DFT results

HfZrTiN3 [P3m1], biaxially strained by +1.5% in the (0001) plane, cell otherwise fixed
functional: PBE
average nearest-neighbor distance ⟨dNN⟩: 2.234 Å
minimum first-shell distance around Zr: 2.280 Å
maximum first-shell bond length around zirconium: 2.335 Å

ZrTiCl8 [P2], on the lattice of HfZrCl8
functional: PBE+D3(BJ)
average nearest-neighbor distance ⟨dNN⟩: 2.332 Å
average of the 6 shortest interatomic distances from the Ti site: 2.385 Å

tetradymite-type Sb2SeTe2, [11-20], [0001] shear strain component = +0.75%
functional: PBE+D3(BJ)
average nearest-neighbor distance ⟨dNN⟩: 2.984 Å
minimum first-shell distance around Te: 2.983 Å
maximum first-shell bond length around tellurium: 2.987 Å

A15 trichromium silicide, [110], [001] shear strain component = +2.25%
functional: PBEsol
average nearest-neighbor distance ⟨dNN⟩: 2.294 Å
minimum first-shell distance around Si: 2.481 Å
maximum first-shell bond length around silicon: 2.510 Å

Pb3O4 [P42/mbc], +2% uniaxial strain along [100], other dimensions held
functional: PBEsol
average nearest-neighbor distance ⟨dNN⟩: 2.193 Å
minimum first-shell distance around O: 2.156 Å
maximum first-shell bond length around oxygen: 2.349 Å

TiMoSe2Te2 [P-6m2], with the lattice vectors of WMoSe2Te2
functional: rev-vdW-DF2
average nearest-neighbor distance ⟨dNN⟩: 2.655 Å
average of the 6 shortest interatomic distances from the Ti site: 2.746 Å

Au2ZnSnTe4 [I-42m], +3.38% shear strain between [110] and [001]
functional: PBEsol
average nearest-neighbor distance ⟨dNN⟩: 2.683 Å
minimum first-shell distance around Te: 2.642 Å
maximum first-shell bond length around tellurium: 2.857 Å

ordered BiSbSe1.5Te1.5 [R3m], +2% uniaxial deformation along [11-20], cell otherwise fixed
functional: PBE+D3(BJ)
average nearest-neighbor distance ⟨dNN⟩: 2.983 Å
minimum first-shell distance around Sb: 2.982 Å
maximum first-shell bond length around antimony: 3.038 Å